First-principles data

1. Al$_6$P$_3$Sb$_2$As in Pm, monoclinic: PBE (remark: doubtful) electron effective mass m* 0.23 m_0